DFT results

Task: estimate the MACE-MPA-0+D3(BJ) (machine-learned potential) result for Rb2N2O3Se2S in Pm, monoclinic (+1.6% (001) biaxial strain, out-of-plane dimension fixed).
Answer: E_strain 1.294 meV/atom and mean in-plane stress σ_∥ (positive = tensile) 0.514 GPa

Task: estimate the CHGNet 0.3.0 (machine-learned potential) result for GeHf2O6 in C222, orthorhombic ((100) in-plane biaxial strain of +2%).
Answer: E_strain 2.602 meV/atom and mean in-plane stress σ_∥ (positive = tensile) 0.942 GPa

Task: estimate the MEAM (force field) result for MnFeCo3Ni3 in R-3m, rhombohedral ((0001) in-plane biaxial strain of -1.5%).
Answer: E_strain 5.761 meV/atom and mean in-plane stress σ_∥ (positive = tensile) -5.659 GPa

Task: estimate the PBE result for β-Sn3N4 in P63/m (+2% uniaxial strain along [0001], other dimensions held).
Answer: E_strain 4.916 meV/atom and stress along the uniaxial loading direction (positive for tension) 4.387 GPa

Task: estimate the MACE-MPA-0 (machine-learned potential) result for a sheet of HfMoS4 (+0.75% in-plane biaxial strain).
Answer: E_strain 1.415 meV/atom and average in-plane stress σ_2D (+ tensile, − compressive) 0.919 N/m

Task: estimate the LDA result for a sheet of CdSn3O4 (uniaxially strained in-plane by +2%, normal to a shortest lattice vector, remaining dimensions unchanged).
Answer: E_strain 3.130 meV/atom and uniaxial stress (tension positive) 1.269 N/m

Q: What does LDA give for Hg5S4Te in I-4m2 (+3% biaxial strain in the (100) plane)?
A: The E_strain is 12.54 meV/atom and the mean in-plane stress σ_∥ (positive = tensile) is 2.547 GPa.

Task: estimate the MACE-MPA-0 (machine-learned potential) result for nickel monoaluminide (NiAl) in R-3m, rhombohedral (-0.8% [1-100] uniaxial strain).
Answer: E_strain 0.314 meV/atom and stress along the uniaxial loading direction (positive for tension) -0.992 GPa

Q: What does PBEsol give for Cd4SSe2Te in Pm (-1% biaxial strain in the (001) plane)?
A: The E_strain is 1.440 meV/atom and the mean in-plane stress σ_∥ (positive = tensile) is -0.684 GPa.

Q: What does PBE give for ordered InAs0.75P0.25 in P-43m, cubic (+1.5% [001] uniaxial strain)?
A: The E_strain is 0.778 meV/atom and the stress along the uniaxial loading direction (positive for tension) is 0.704 GPa.

Task: estimate the PET-OMAD-S (machine-learned potential) result for MgZnSi2O6 in Cm, monoclinic (+1.5% (100) biaxial strain, out-of-plane dimension fixed).
Answer: E_strain 6.002 meV/atom and mean in-plane stress σ_∥ (positive = tensile) 6.093 GPa

Q: What does LDA give for YScTa2O8 in C2, monoclinic (+6.75% shear deformation between [100] and [010])?
A: The E_strain is 10.87 meV/atom and the shear stress is 4.580 GPa.

Q: What does GFN1-xTB (tight binding) give for indium monophosphide (InP) (+2% (001) biaxial strain, out-of-plane dimension fixed)?
A: The E_strain is 9.256 meV/atom and the mean in-plane stress σ_∥ (positive = tensile) is 2.653 GPa.

Task: estimate the SevenNet-l3i5 (machine-learned potential) result for a sheet of SnCuO2 (+4.5% uniaxial strain in its plane, at right angles to a shortest lattice vector, other dimensions held).
Answer: E_strain 13.55 meV/atom and uniaxial stress (tension positive) 2.498 N/m

Q: What does SCAN give for a sheet of PdNb2S6 (+3.6% in-plane biaxial strain)?
A: The E_strain is 28.64 meV/atom and the average in-plane stress σ_2D (+ tensile, − compressive) is 3.856 N/m.

Q: What does Stillinger-Weber (force field) give for wurtzite ZnSe in P63mc (+2% biaxial strain in the (0001) plane)?
A: The E_strain is 6.552 meV/atom and the mean in-plane stress σ_∥ (positive = tensile) is 2.376 GPa.

Q: What does PET-OMat-S (machine-learned potential) give for TiMoN2 in P-6 (-1.5% uniaxial strain along [1-100])?
A: The E_strain is 2.312 meV/atom and the stress along the uniaxial loading direction (positive for tension) is -4.825 GPa.

Task: estimate the PET-OMAD-S (machine-learned potential) result for ZrW3Si4 in Pmm2, orthorhombic (-0.5% [010] uniaxial strain).
Answer: E_strain 0.165 meV/atom and stress along the uniaxial loading direction (positive for tension) -0.007 GPa

Q: What does PET-OMat-S (machine-learned potential) give for Zr2Pd5Zn5 in Cm (+0.8% biaxial strain in the (001) plane)?
A: The E_strain is 1.197 meV/atom and the mean in-plane stress σ_∥ (positive = tensile) is 1.431 GPa.

Task: estimate the optB88-vdW result for copper monoiodide (CuI) in P4/nmm, tetragonal (-2% [110] uniaxial strain).
Answer: E_strain -0.272 meV/atom and stress along the uniaxial loading direction (positive for tension) 0.143 GPa

Q: What does PBE give for In2Ga3Al3N8 in Pm (+2.25% shear strain between [001] and [010])?
A: The E_strain is 1.439 meV/atom and the shear stress is 1.664 GPa.

Q: What does SevenNet-l3i5 (machine-learned potential) give for monoclinic aluminum orthoniobate (-4.5% (001) biaxial strain, out-of-plane dimension fixed)?
A: The E_strain is 69.67 meV/atom and the mean in-plane stress σ_∥ (positive = tensile) is -22.41 GPa.

Q: What does PET-OMat-S (machine-learned potential) give for a sheet of CoCrS2Br2 (-0.5% in-plane biaxial strain)?
A: The E_strain is 0.425 meV/atom and the average in-plane stress σ_2D (+ tensile, − compressive) is -0.514 N/m.

Task: estimate the PET-OMAD-S (machine-learned potential) result for Co3NiSi8 in Cmmm (-1% biaxial strain in the (010) plane).
Answer: E_strain 2.160 meV/atom and mean in-plane stress σ_∥ (positive = tensile) -2.662 GPa

Task: estimate the RPBE result for a sheet of InGaS2 (+0.5% biaxial strain in its plane).
Answer: E_strain 0.346 meV/atom and average in-plane stress σ_2D (+ tensile, − compressive) 0.341 N/m

Task: estimate the Stillinger-Weber (force field) result for CdZn3S2Te2 in Cmm2, orthorhombic ((010) in-plane biaxial strain of -2%).
Answer: E_strain 8.566 meV/atom and mean in-plane stress σ_∥ (positive = tensile) -2.789 GPa

Q: What does SevenNet-l3i5 (machine-learned potential) give for hawleyite (cadmium monosulfide) (+1% [111] uniaxial strain)?
A: The E_strain is 0.484 meV/atom and the stress along the uniaxial loading direction (positive for tension) is 0.603 GPa.

Q: What does vdW-DF-cx give for BiSbS3 in R3m, rhombohedral (+3% [1-100] uniaxial strain)?
A: The E_strain is 4.882 meV/atom and the stress along the uniaxial loading direction (positive for tension) is 2.119 GPa.

Q: What does SevenNet-l3i5+D3(BJ) (machine-learned potential) give for ordered Hf0.25Ti0.75O2 in Cm, monoclinic ((010) in-plane biaxial strain of +1.2%)?
A: The E_strain is 3.414 meV/atom and the mean in-plane stress σ_∥ (positive = tensile) is 3.519 GPa.

Task: estimate the SevenNet-0 (machine-learned potential) result for zinc metasilicate (ZnSiO3) in Ibam, orthorhombic (-0.5% [010] uniaxial strain) (remark: doubtful).
Answer: E_strain 0.044 meV/atom and stress along the uniaxial loading direction (positive for tension) -0.177 GPa

Q: What does PBE give for TiSi2O6 in C222, orthorhombic ((001) in-plane biaxial strain of +3%)?
A: The E_strain is 9.355 meV/atom and the mean in-plane stress σ_∥ (positive = tensile) is 3.212 GPa.

Task: estimate the PET-OMat-S (machine-learned potential) result for CdGeP2 in R3m (+3% biaxial strain in the (0001) plane, other dimensions held).
Answer: E_strain 16.79 meV/atom and mean in-plane stress σ_∥ (positive = tensile) 3.514 GPa